LaNiSi2 (Cmcm, no. 63), r²SCAN meta-GGA geometry, axes labelled b, a, c from longest to shortest by r2SCAN => mean Fermi velocity 5.83 ×10⁵ m/s
Au2HfAl (Fm-3m, no. 225), crystal structure from r2SCAN by HSE06 (remark: the lattice has imaginary phonons at 295 K in one or more functionals) => mean Fermi velocity 10.7 ×10⁵ m/s
Bi2PdO4 (I4cm), r2SCAN structure by r²SCAN + SOC (remark: it has a gap, or nearly one, in some functional, so may be no metal) => mean Fermi velocity 3.17 ×10⁵ m/s
Ti3AlN (Pm-3m, no. 221), crystal structure from r2SCAN by LAK (remark: the lattice has imaginary phonons at 295 K in one or more functionals) => mean Fermi velocity 2.09 ×10⁵ m/s
YIrSn (Pnma, no. 62), at the r2SCAN equilibrium geometry, lattice constants ordered b < a < c by r2SCAN => mean Fermi velocity 5.45 ×10⁵ m/s
L12 PdCu3, crystal structure from r2SCAN by LAK => mean Fermi velocity 8.79 ×10⁵ m/s
Zr5Sb3S (P63/mcm, no. 193), crystal structure from r2SCAN by PBEsol => mean Fermi velocity 3.74 ×10⁵ m/s
LaRuSi3 (I4mm, no. 107), crystal structure from r2SCAN by r²SCAN + SOC => mean Fermi velocity 6.28 ×10⁵ m/s
Pd5CdAs (P4/mmm, no. 123), crystal structure from r2SCAN by LAK => mean Fermi velocity 7.52 ×10⁵ m/s
Ta4N5 (I4/m), r2SCAN structure by LAK => mean Fermi velocity 9.23 ×10⁵ m/s
full-Heusler LiIrGa2, crystal structure from r2SCAN by r²SCAN + SOC => mean Fermi velocity 8.98 ×10⁵ m/s
LaZnGa (P63/mmc), r2SCAN structure by PBEsol => mean Fermi velocity 4.47 ×10⁵ m/s
CaAuSn (Imm2, no. 44), structure optimized with r2SCAN, axes chosen so that c > b > a by r²SCAN + SOC => mean Fermi velocity 6.39 ×10⁵ m/s
rock salt YBi, crystal structure from r2SCAN by LAK (remark: without dispersion, so weakly bound layers or chains may lie too far apart) => mean Fermi velocity 7.37 ×10⁵ m/s
CaSb2 (P21/m, no. 11), at the r2SCAN equilibrium geometry, lattice constants ordered b < a < c by PBEsol (remark: without dispersion, so weakly bound layers or chains may lie too far apart) => mean Fermi velocity 5.82 ×10⁵ m/s
CdMo6Se8 (R-3), r2SCAN structure by r²SCAN + SOC => mean Fermi velocity 1.51 ×10⁵ m/s
4H hexagonal Ag, crystal structure from r2SCAN by PBEsol => mean Fermi velocity 13.9 ×10⁵ m/s
AgMo6Se8 (R-3, no. 148), crystal structure from r2SCAN by r²SCAN + SOC => mean Fermi velocity 1.48 ×10⁵ m/s
cubic Laves phase NaAu2, crystal structure from r2SCAN by PBEsol => mean Fermi velocity 10.0 ×10⁵ m/s
HfGeTe (P4/nmm), r2SCAN structure by r²SCAN + SOC => mean Fermi velocity 7.89 ×10⁵ m/s
HfCo3B2 (P6/mmm, no. 191), crystal structure from r2SCAN by LAK (remark: the lattice has imaginary phonons at 295 K in one or more functionals) => mean Fermi velocity 5.11 ×10⁵ m/s
RbAgF3 (I4/mcm), r2SCAN structure by r²SCAN + SOC => mean Fermi velocity 4.49 ×10⁵ m/s
La3Pt3Bi4 (I-43d), r2SCAN structure by HSE06 (remark: without dispersion, so weakly bound layers or chains may lie too far apart) => mean Fermi velocity 2.48 ×10⁵ m/s
Cs2In3 (I4/mmm, no. 139), crystal structure from r2SCAN by r2SCAN (remark: its Fermi surface is small, so slight doping could change this greatly; it has a gap, or nearly one, in some functional, so may be no metal) => mean Fermi velocity 4.44 ×10⁵ m/s